{"compound": "V3Mo2Re4N8", "space_group": "Pmn21", "method": "r²SCAN", "ΔEf [eV atom⁻¹]": -0.6}
{"compound": "RuSiAsP", "space_group": "Pmc21", "method": "PBEsol", "ΔEf [eV atom⁻¹]": -0.4}
{"compound": "Pb₅Bi₄Te₅", "space_group": "Imm2, No. 44", "system": "without spin polarization", "method": "r²SCAN+rVV10", "ΔEf [eV atom⁻¹]": -0.3}
{"compound": "Zr₃TaC₃Bi₂", "space_group": "P3m1, No. 156", "method": "r²SCAN", "ΔEf [eV atom⁻¹]": -0.7}
{"compound": "BiMg₂ScO₆", "space_group": "R3, No. 146", "method": "PBEsol", "ΔEf [eV atom⁻¹]": -2.3}
{"compound": "Cu2GeO3", "space_group": "Cc", "method": "HSE06", "ΔEf [eV atom⁻¹]": -1.0}
{"compound": "Ca₆Te₂O₁₃", "space_group": "P1, No. 1", "method": "r²SCAN", "ΔEf [eV atom⁻¹]": -2.4}
{"compound": "face-centered cubic Ir", "method": "r²SCAN", "ΔEf [eV atom⁻¹]": 0.0}
{"compound": "orthorhombic perovskite SrTcO₃", "space_group": "Pnma, No. 62", "method": "r²SCAN", "ΔEf [eV atom⁻¹]": -2.4}
{"compound": "Cs2O", "space_group": "Fd-3m", "method": "r²SCAN+rVV10", "ΔEf [eV atom⁻¹]": -1.2, "experiment": "Cs2O (hexagonal, R-3m): formation enthalpy -346 kJ/mol (298 K)"}
{"compound": "NiCoTe₄", "space_group": "P2/m, No. 10", "method": "r²SCAN", "ΔEf [eV atom⁻¹]": -0.2}
{"compound": "Rh₃Bi₂", "space_group": "C2/m, No. 12", "method": "r²SCAN+rVV10", "ΔEf [eV atom⁻¹]": 0.3}
{"compound": "PbAs₂O₆", "space_group": "P6₃/mcm, No. 193", "method": "r²SCAN", "ΔEf [eV atom⁻¹]": -1.4}
{"compound": "Tb₆N₅", "space_group": "R3̄m, No. 166", "system": "without spin polarization", "method": "r²SCAN", "ΔEf [eV atom⁻¹]": -1.7}
{"compound": "ThCoSi₃", "space_group": "I4mm, No. 107", "method": "r²SCAN", "ΔEf [eV atom⁻¹]": -0.6}
{"compound": "Sn2GeO4", "space_group": "P42/mbc", "method": "r²SCAN", "ΔEf [eV atom⁻¹]": -1.5}